Calculated properties

DFT-r2SCAN gives a Ga atom (bonded to 4 O; 3.82 Å from the defect) at an O vacancy holding one H (charge -1; as H on metal; the missing O was bonded to 1 In, 1 Ga and 2 Zn; nearest metals Zn at 1.7 Å, Ga at 2.0 Å, Zn at 2.3 Å, In at 2.5 Å and Zn at 3.2 Å) in low-density non-crystalline InGaZnO<sub>4</sub> (mass density 4.75 g/cm³) (remark: not checked against measurements; a learned potential made the glass; it may ionize in a larger cell; metals trap two of the electrons, and in HSE06 such forms are almost never as stable as charge +1; without the cell's charged background, about 0.2 eV higher per unit of positive charge; with the core hole its sign may differ) an initial-state Ga 1s binding energy relative to the average for gallium in the defect-free film of 0.06 eV and a defect-induced initial-state shift in the Ga 1s binding energy of the same atom of 0.01 eV.